Calculated properties

Crystal; Symmetry; Theory; Result
Y2CuZn3Ga4; P-4m2, no. 115; DFT (r2SCAN); "nearest-neighbour bond length d(Zn–Ga) 2.40 Å; nearest-neighbour bond length d(Cu–Ga) 2.47 Å; nearest-neighbour bond length d(Y–Ga) 3.13 Å"
Sr2Pd5Si4; Cmce, no. 64; DFT (r2SCAN); "nearest-neighbour bond length d(Pd–Si) 2.41 Å; nearest-neighbour bond length d(Sr–Pd) 3.13 Å"
Sc3SnO; Pm-3m, no. 221; DFT (r2SCAN); "nearest-neighbour bond length d(Sc–O) 2.22 Å; nearest-neighbour bond length d(Sc–Sn) 3.13 Å"
HfNb4S8; P63/mmc; DFT (r2SCAN); "nearest-neighbour bond length d(Nb–S) 2.45 Å; nearest-neighbour bond length d(Hf–S) 2.53 Å"
TaRu3Ga2; P4/mmm, no. 123; DFT (r2SCAN); "nearest-neighbour bond length d(Ru–Ga) 2.60 Å; nearest-neighbour bond length d(Ta–Ru) 2.67 Å"
mullite-type Bi2Fe2Al2O9; -; r²SCAN+U; "nearest-neighbour bond length d(Al–O) 1.73 Å; nearest-neighbour bond length d(Fe–O) 1.96 Å; nearest-neighbour bond length d(Bi–O) 2.15 Å"
CrAl7; Fm-3m, no. 225; DFT (r2SCAN); "smallest aluminum–aluminum separation d_min 2.80 Å; nearest-neighbour bond length d(Cr–Al) 2.80 Å"
InSCl; P21/c, no. 14; r²SCAN+rVV10; "nearest-neighbour bond length d(In–S) 2.49 Å; nearest-neighbour bond length d(In–Cl) 2.65 Å"
Na3Ce2PuTe6; C2/m, no. 12; r²SCAN+rVV10; "nearest-neighbour bond length d(Pu–Te) 3.15 Å; nearest-neighbour bond length d(Ce–Te) 3.19 Å; nearest-neighbour bond length d(Na–Te) 3.23 Å"
aplowite CoSO4·4H2O; -; r²SCAN+U+rVV10; "nearest-neighbour bond length d(H–O) 0.97 Å; nearest-neighbour bond length d(S–O) 1.47 Å; nearest-neighbour bond length d(Co–O) 2.06 Å"
ordered Sr0.75Ca0.25F2; I4/mmm, no. 139; DFT (r2SCAN); "nearest-neighbour bond length d(Ca–F) 2.40 Å; nearest-neighbour bond length d(Sr–F) 2.49 Å"
Cs2MgHgI6; P1, no. 1; r²SCAN+rVV10; "nearest-neighbour bond length d(Mg–I) 2.68 Å; nearest-neighbour bond length d(Hg–I) 2.73 Å; nearest-neighbour bond length d(Cs–I) 3.80 Å"
Ti5Co2Zn4; Pbam, no. 55; DFT (r2SCAN); "nearest-neighbour bond length d(Ti–Co) 2.38 Å; nearest-neighbour bond length d(Co–Zn) 2.59 Å; nearest-neighbour bond length d(Ti–Zn) 2.74 Å"
ordered Sr0.5Ca0.5Cu5; Pmmm, no. 47; DFT (r2SCAN); "smallest copper–copper separation d_min 2.46 Å; nearest-neighbour bond length d(Ca–Cu) 2.90 Å; nearest-neighbour bond length d(Sr–Cu) 2.99 Å"
AgBiGe2O6; C2/c, no. 15; DFT (r2SCAN); "nearest-neighbour bond length d(Ge–O) 1.73 Å; nearest-neighbour bond length d(Bi–O) 2.28 Å; nearest-neighbour bond length d(Ag–O) 2.29 Å"
Tc(SO4)2; C2/c, no. 15; r²SCAN+rVV10; "nearest-neighbour bond length d(S–O) 1.41 Å; nearest-neighbour bond length d(Tc–O) 2.02 Å"
Cd5O4(OH)2; P-3m1, no. 164; r²SCAN+rVV10; "nearest-neighbour bond length d(O–H) 0.96 Å; nearest-neighbour bond length d(Cd–O) 2.27 Å"
Zr3Pd4Si4; Immm, no. 71; DFT (r2SCAN); "nearest-neighbour bond length d(Pd–Si) 2.40 Å; nearest-neighbour bond length d(Zr–Si) 2.81 Å"
C12H6Li2O4; P21/c; r²SCAN+rVV10; "nearest-neighbour bond length d(H–C) 1.08 Å; nearest-neighbour bond length d(C–O) 1.26 Å; smallest carbon–carbon separation d_min 1.37 Å; nearest-neighbour bond length d(Li–O) 1.94 Å"
La4Au3In; Pmm2, no. 25; DFT (r2SCAN); "nearest-neighbour bond length d(Au–In) 3.10 Å; smallest gold–gold separation d_min 3.12 Å; nearest-neighbour bond length d(La–Au) 3.15 Å"
CrIr4; I4/m; DFT (r2SCAN); nearest-neighbour bond length d(Cr–Ir) 2.68 Å
Ta5Mo4Cr; P4/mmm, no. 123; DFT (r2SCAN); "nearest-neighbour bond length d(Ta–Cr) 2.73 Å; nearest-neighbour bond length d(Ta–Mo) 2.77 Å"
Ca3Rh2Au; P4/mmm, no. 123; DFT (r2SCAN); "nearest-neighbour bond length d(Ca–Rh) 2.93 Å; nearest-neighbour bond length d(Ca–Au) 3.11 Å"
MgMoRh6; P4/mmm, no. 123; DFT (r2SCAN); "nearest-neighbour bond length d(Mo–Rh) 2.67 Å; smallest rhodium–rhodium separation d_min 2.67 Å; nearest-neighbour bond length d(Mg–Rh) 2.72 Å"
FeRh3Al2; P4/mmm; DFT (r2SCAN); "nearest-neighbour bond length d(Rh–Al) 2.57 Å; nearest-neighbour bond length d(Fe–Rh) 2.60 Å"
CrPSe3; P-1, no. 2; r²SCAN+rVV10; "smallest phosphorus–phosphorus separation d_min 2.24 Å; nearest-neighbour bond length d(P–Se) 2.24 Å; nearest-neighbour bond length d(Cr–Se) 2.48 Å"
Au2Sn2Sb; Cc, no. 9; r²SCAN+rVV10; "nearest-neighbour bond length d(Au–Sn) 2.69 Å; nearest-neighbour bond length d(Au–Sb) 2.76 Å"
RaMn2O(PO4)2; C2; r²SCAN+U; "nearest-neighbour bond length d(P–O) 1.53 Å; nearest-neighbour bond length d(Mn–O) 1.83 Å; nearest-neighbour bond length d(Ra–O) 2.86 Å"
BiFe6O2(PO4)6; Pm; r²SCAN+U; "nearest-neighbour bond length d(P–O) 1.50 Å; nearest-neighbour bond length d(Fe–O) 1.85 Å; nearest-neighbour bond length d(Bi–O) 2.25 Å"
Fe3PtAs4; Pm, no. 6; DFT (r2SCAN); "nearest-neighbour bond length d(Fe–As) 2.35 Å; nearest-neighbour bond length d(Pt–As) 2.51 Å"
Y2Cu4ZnGe3; P-4m2, no. 115; DFT (r2SCAN); "nearest-neighbour bond length d(Cu–Ge) 2.34 Å; nearest-neighbour bond length d(Cu–Zn) 2.44 Å; nearest-neighbour bond length d(Y–Ge) 3.06 Å"
YPt9Ga2; P4/mmm, no. 123; DFT (r2SCAN); "nearest-neighbour bond length d(Pt–Ga) 2.75 Å; smallest platinum–platinum separation d_min 2.75 Å; nearest-neighbour bond length d(Y–Pt) 2.82 Å"